C14H10Cl4FeO2S7 (P-1); TASK; largest local magnetic moment (spin contribution) 4.041 Bohr magnetons
cubic CrUBa2O6 (Fm-3m); DFT-HSE06; largest local magnetic moment (spin contribution) 2.808 Bohr magnetons
NiB2O4 (C2/c), spins up-up-down-down; WC; largest local magnetic moment (spin contribution) 1.577 Bohr magnetons; energy relative to the FM-initialized state -0.128 meV per Ni atom
monoclinic MnSbS2Br (C2/m), -1% (001) biaxial strain; DFT (LDA); largest local magnetic moment (spin contribution) 4.642 Bohr magnetons; strain energy per atom 1.459 meV per atom; average in-plane normal stress (+ tensile, − compressive) -1.108 GPa
RuTi2O6 (P312), on the lattice of TaTi2O6; DFT-HSE06; largest local magnetic moment (spin contribution) 1.474 Bohr magnetons
VTe2 (Pa-3); v2-sregTM; largest local magnetic moment (spin contribution) 2.455 Bohr magnetons
orthorhombic CrSiO3 (Pmma), FM configuration; r²SCAN+rVV10; largest local magnetic moment (spin contribution) 3.691 Bohr magnetons
monoclinic MnCu4Si2S7 (C2); DFT-r2SCAN; largest local magnetic moment (spin contribution) 4.303 Bohr magnetons
trigonal NiZn2O3 (P-3m1); DFT-r2SCAN; largest local magnetic moment (spin contribution) 1.609 Bohr magnetons
tetragonal CoCdSe2 (P-4m2); r²SCAN+SOC (remark: not the ground state); largest local magnetic moment (spin contribution) 2.495 Bohr magnetons; maximum on-site orbital magnetic moment (absolute value) 0.100 Bohr magnetons
CrCoS2Br2, nanosheet, uniaxial ε = +1% along the shortest lattice translation; DFT-PBEsol; largest local magnetic moment (spin contribution) 2.820 Bohr magnetons; strain energy per atom 0.730 meV per atom; in-plane uniaxial stress (+ tensile, − compressive) 0.979 N/m
LiFeO2 (I41/amd), spins up-down-up-down; DFT-r2SCAN (remark: doubtful); largest local magnetic moment (spin contribution) 4.117 Bohr magnetons; total energy with respect to the ferromagnetically initialised state 13.62 meV per Fe atom [lab value: LiFeO2 (tetragonal, I41/amd): ordered moment = 4.5 μB (for Fe, 77 K)]
LaFeC2 (Cc); DFT-HSE06; largest local magnetic moment (spin contribution) 1.956 Bohr magnetons
rhombohedral MoV2TaO6 (R3), +0.8% (0001) biaxial strain; DFT-PBEsol; largest local magnetic moment (spin contribution) 1.354 Bohr magnetons
NiTe2O6F2 (P-3), on the lattice of PtTe2O6F2; r²SCAN+rVV10; largest local magnetic moment (spin contribution) 1.656 Bohr magnetons
tetragonal MnYCu2Se4 (I-42m); DFT-HSE06; largest local magnetic moment (spin contribution) 4.245 Bohr magnetons